- bare Rh(111), surface Rh atom (bonded to 9 Rh, and to N and Si of the adsorbate; 0.1 Å above the adsorbate-free surface's top heavy atom) beside reacted SiH2(NMe2)2 (split into C4H12N2Si (on Rh) and 2 × H (on Rh)), coverage 1.01 per nm²: r2SCAN on r2SCAN+rVV10 geometries (remark: other products may be lower) Bader charge of Rh (ground state) 0.07 e, Bader charge of Rh (with the core hole, counting its charge) -0.04 e